Simulation summary

orthorhombic CsAuSe in #63 by r²SCANh → calculated electronic band gap 2.61 eV
tetragonal WRu2Ir in #123 by SevenNet-0 (machine-learned potential) → Hill shear modulus 88.69 GPa, isotropic Young's modulus in the Voigt–Reuss–Hill (VRH) scheme 243.0 GPa, elastic stiffness constant C11 375.4 GPa, elastic stiffness constant C12 274.6 GPa, elastic stiffness constant C13 279.0 GPa, elastic stiffness constant C33 383.8 GPa
trigonal Cs3ClBr2 in #164 by r²SCAN (remark: doubtful) → mh* (harmonic average over directions) 2.346 m₀
monoclinic Hf4S7Te in #6 by vdW-DF3-opt1 → electronic DOS in a window of about ±0.4 eV centered on the Fermi energy 0.158 states/eV per atom
rhombohedral GaAlN2 in #160, uniaxial strain ε = +0.5% along [11-20] by r²SCAN → average volume per atom 10.9 A^3/atom
monoclinic TaTiHfNb3Si4 in #6 by PET-OMat-S (machine-learned potential) → Hill shear modulus 108.6 GPa, isotropic Young's modulus in the Voigt–Reuss–Hill (VRH) scheme 270.2 GPa, frequency of the highest optical mode at Γ in the computed cell 454.7 cm^-1, energy of mixing ΔE_mix (reference states: TaTiNb4Si4 and TaTiHf4Si4, both in space group P4/m) 0.037 meV atom⁻¹, isotropic Poisson ratio (VRH) 0.244, polycrystalline P-wave velocity 6.261 km s⁻¹
orthorhombic GaAl3P2As2 in #25, pressure: 1.5 GPa by r²SCAN → average volume per atom 21.2 A^3/atom
orthorhombic ZnBiI in #63 by r²SCAN+D3(BJ) → longest Zn bond length in the first coordination shell 2.696 Å